Formula, System, Theory, Remark, Result
a-HfO2 with a surface OH coverage of 6.7 per nm², "reaction O-H* + HfCp(NMe2)3 → O-Hf(C5H5)(NMe2)2* + HNMe2 (HfCp(NMe2)3 = (cyclopentadienyl)tris(dimethylamido)hafnium) at a full inhibitor layer of 1-octanethiol (bound by OctSH + OH* → C8H17S* + H2O; 4.2 per nm²), 10 Pa gas pressure, 1.19 nm² cell", transition-state theory on rev-vdW-DF2//r²SCAN+rVV10, "not checked against measurements; from a constrained structure, not a true saddle; one patch of a glass that a learned potential made; the final products' energy is unknown; with estimated vibrations", "log10 of the site-normalized net reaction rate in s⁻¹ at 150 °C, with competing channels neglected -155.7; log10 of the site-normalized net reaction rate in s⁻¹ at 250 °C, with competing channels neglected -127.3; log10 of the site-normalized net reaction rate in s⁻¹ at 350 °C, with competing channels neglected -108.0"
bare ruthenium(0001), "bis(cyclopentadienyl)cobalt adsorbed on a full inhibitor layer of acetic acid (bound by AcOH → C2H3O2* + ½ H2; 7.6 per nm²), less one molecule per cell,, supercell area of 1.57 nm²", transition-state theory on r²SCAN+rVV10, not checked against measurements; with estimated vibrations, log10 of the molecular desorption rate constant in s⁻¹ at 150 °C 12.5